Computed values

rev-vdW-DF2 predicts that HfPtO4 (I41md) has an average volume per atom of 11.9 A^3/atom.

BEEF-vdW gives AlPtYGe (Cmcm) ((001) plane strained biaxially by -4.5%) an average volume per atom of 18.7 A^3/atom.

DFT (r2SCAN) predicts that TiMgO3 (R-3c) has a calculated density of 3.898 g/cm^3, a mean distance to the closest neighbouring atom of 1.960 angstrom, a cell parameter a of 5.177 angstrom, a length of lattice vector c of 13.23 angstrom and an average Mg-site bond length (12 nearest neighbors) of 2.657 angstrom. As measured, TiMgO3 (R-3) has a density of 3.85 g/cm³.

DFT (r2SCAN) gives CsInZnSe2 (Cmme) (remark: doubtful) a directional harmonic mean hole mass ⟨1/m_h*⟩⁻¹ of 0.236 m_0.

rVV10 predicts that CBr3F (Pnma) (remark: doubtful) has a directional harmonic mean hole mass ⟨1/m_h*⟩⁻¹ of 2.868 m_0.

HSE06+D3 gives IrNO2F6 (Cmmm) a computed band gap of 1.85 eV.

r2SCAN+rVV10 predicts that Ag3K2CsC6 (C2/m) (remark: doubtful: it includes the strain energy of another functional's geometry) has an enthalpy of formation of 0.34 eV atom⁻¹.

DFT (PBEsol) gives RhIr3La2Ge4 (P-4m2) (remark: doubtful: the k-mesh, or the interpolation on it, may be too coarse) a N(E) within ~0.2 eV of E_F of 0.572 states/eV per atom.